Computed values

[LDA] Sn2Ge3Si3 (P3m1), In substituting for Sn (next to 1 Ge and 3 Si), 25% In (remark: doubtful): net spin magnetic moment per cell = 0.140 Bohr magnetons, largest atomic spin magnetic moment = 0.028 Bohr magnetons